DFT results

Crystal, Space group, Functional, Enthalpy of formation [eV per atom]
rhombohedral AlGa2InO6, No. 146, PBE, -2.01